DFT results

Compound; System; Functional; Remark; Hf 4f7/2 CLS relative to the substrate component [eV]; Initial-state term of ΔE_B(Hf 4f7/2) relative to the substrate line [eV]; Screening component of the substrate-referenced hafnium 4f7/2 binding-energy shift [eV]
surface-hydroxylated m-HfO2(-111) (2.3 OH_t and 2.3 OH_br per nm²); "surface Hf atom (bonded to 6 O, and to O of the adsorbate; 1.8 Å below the adsorbate-free surface's top heavy atom) beside the adsorbed product of the step O-H* + O-Hf(OMe)3* → (O)2Hf(OMe)2* + MeOH (earlier: Hf(OMe)4 monomer binds at O-H and loses OMe as MeOH), coverage 0.76 × 10¹⁴ cm⁻²"; r2SCAN ΔSCF on r2SCAN+rVV10 geometries; "its lab check passed, but had no case like this; the product may have lower forms; less sure for a transition metal in a compound"; 0.07; 0.02; 0.05